{"formula": "CeAs5", "sg": "P21/m", "case": "at 3 GPa", "xc": "DFT (PBEsol)", "remark": "doubtful", "spin polarisation near the Fermi level [%]": 23.26}
{"formula": "orthorhombic Nb2SnVS8", "sg": "Pmm2, #25", "xc": "rVV10", "remark": "doubtful", "spin polarisation near the Fermi level [%]": -17.43}
{"formula": "trigonal Ti2WPt3", "sg": "P3m1, #156", "case": "external pressure of 12 GPa", "xc": "r2SCAN meta-GGA", "spin polarisation near the Fermi level [%]": 14.15, "largest spin moment on one atom [μB]": 0.634}
{"formula": "rhombohedral CsTiS2", "sg": "R3m, #160", "xc": "MVS", "spin polarisation near the Fermi level [%]": 98.63, "largest spin moment on one atom [μB]": 0.847}
{"formula": "TiAg2Al", "sg": "P4/mmm", "xc": "DFT (PBEsol)", "remark": "doubtful", "spin polarisation near the Fermi level [%]": 3.07}
{"formula": "tetragonal Eu3TiPt4", "sg": "P4/mmm, #123", "xc": "DFT (PBEsol)", "spin polarisation near the Fermi level [%]": 86.14, "largest spin moment on one atom [μB]": 6.687}
{"formula": "monoclinic Ni3PtAu2Cu9", "sg": "Cm, #8", "xc": "vdW-DF-C09", "remark": "doubtful: the smearing may have much effect on the result", "spin polarisation near the Fermi level [%]": -6.17, "largest spin moment on one atom [μB]": 0.083}
{"formula": "trigonal WTi2S6", "sg": "P-31m, #162", "xc": "SCAN", "remark": "doubtful", "spin polarisation near the Fermi level [%]": 52.70}